crystal & space group & system & functional & remark & result \\
\hline
Cu3 Pd7 & C2/m & neutral oxygen at an interstitial site, supercell of 30 atoms, under palladium-rich conditions & DFT (PBEsol) & - & energy of formation 1.00 eV \\
Ge2 O6 Ti1 & C222 & - & revTPSS & doubtful & average electron effective mass 2.46 m_0 \\
As1 Cs1 Zn1 & P4/nmm & - & DFT (PBEsol) & - & VRH shear modulus G 14.71 GPa; VRH Young's modulus 34.84 GPa; second-order elastic constant C$_{11}$ 54.89 GPa; second-order elastic constant C$_{12}$ 10.09 GPa; second-order elastic constant C$_{13}$ 10.28 GPa; second-order elastic constant C$_{33}$ 17.55 GPa \\
Al8 Ca3 Y1 & P3m1 & - & DFT (r2SCAN) & - & cell length a 5.643 angstrom; c-axis length 9.087 angstrom \\
Mo6 Ti1(001) slab & Fmmm & thickness t = 15.4 Å & EAM (force field) & - & surface energy 2.13 J m⁻² \\
O1 Sc1 Ti1(110) slab & P4/nmm & thickness t = 4.4 Å & hybrid DFT (HSE06) & - & density of states N(E) averaged over approximately E$_F$ ± 0.2 eV 0.398 states/eV per atom \\
Cr2ZnN & Cmcm & - & DFT (r2SCAN) & - & average volume per atom 10.6 Å³/atom \\
Cd3 O2 S1(010) slab & Cc & thickness t = 5.7 Å & HSEsol & - & VBM depth below vacuum 6.76 eV \\